DFT results

Compound; Case; Theory; Remark; F–C bond length [Å]; z coordinate relative to the highest non-hydrogen atom of the slab without adsorbate [Å]
amorphous Si2N2O surface with NH2, OH and NH densities of 1.7, 3.4 and 3.4 nm⁻², respectively; "F atom (in CF2; bonded to C; one of 2 alike) of reacted CF2 (inserted into a surface Si-N bond), at a coverage of 0.85/nm²"; r2SCAN+rVV10; "one small patch, and a learned potential made the glass; the surface is metastable, as it has a lower form; other products may be lower"; 1.40; -1.2
Si0.5Ge0.5(100) passivated with OH on the Si end and H on the Ge end of every dimer, switching sides from one dimer to the next in the row; "F atom (in C5H2F6O2; bonded to C; one of 6 alike) of reacted hexafluoroacetylacetone (enol) (inserted into a surface Ge-Si bond), at a coverage of 0.82/nm²"; r2SCAN+rVV10; "one random arrangement of the alloy; other products may be lower"; 1.34; 2.6
amorphous HfO2 with 6.7 OH groups/nm²; "F atom (in CHF2; bonded to C) of reacted CF2 (turned into CHF2 (with H from the slab, on Hf and O)), at a coverage of 0.84/nm²"; r2SCAN+rVV10; "one small patch, and a learned potential made the glass; other products may be lower"; 1.37; 0.4